Computed values

r2SCAN predicts that tetragonal Ga2PdBaGe in #107 has an enthalpy of formation of -0.63 eV atom⁻¹. r2SCAN predicts that tetragonal Rh12RuFe3 in #123 has an enthalpy of formation of -0.07 eV atom⁻¹.